Within PET-OMAD-S (machine-learned potential), ordered LiIn₂BiSe₀.₅S₁.₅ (C2) is found to have a bulk elastic modulus of 35 GPa.